{"formula": "MeSO3H adsorbed on α-cristobalite SiO2(101) with 4.9 single silanols per nm²", "case": "undissociated, 0.61 molecules/nm²", "xc": "r2SCAN+rVV10", "surface deformation energy [eV]": 0.26, "energy cost of distorting the adsorbate from its free geometry to its adsorbed geometry [eV]": 0.13, "adsorbate-surface interaction energy E_int at the adsorbed geometry [eV]": -1.39, "non-local dispersion part of the adsorption energy [eV]": -0.22}
{"formula": "SiH(NMe2)3 adsorbed on Si(100)-(2×1), with one H on each dimer atom", "case": "undissociated, 0.85 molecules/nm²", "xc": "r2SCAN+rVV10", "surface deformation energy [eV]": 0.01, "energy cost of distorting the adsorbate from its free geometry to its adsorbed geometry [eV]": 0.03, "adsorbate-surface interaction energy E_int at the adsorbed geometry [eV]": -0.59, "non-local dispersion part of the adsorption energy [eV]": -0.49}
{"formula": "C2H2 adsorbed on hydroxylated monoclinic HfO2(-111), with 2.3 terminal OH and 2.3 bridging OH per nm²", "case": "coverage 0.76 per nm², intact", "xc": "r2SCAN+rVV10", "remark": "a bond of the surface opens", "surface deformation energy [eV]": 1.54, "energy cost of distorting the adsorbate from its free geometry to its adsorbed geometry [eV]": 2.49, "adsorbate-surface interaction energy E_int at the adsorbed geometry [eV]": -4.75, "non-local dispersion part of the adsorption energy [eV]": -0.22, "change in vibrational zero-point energy (ZPE) due to adsorption [eV]": 0.13, "highest-frequency harmonic mode of the adsorbate [cm^-1]": 3123}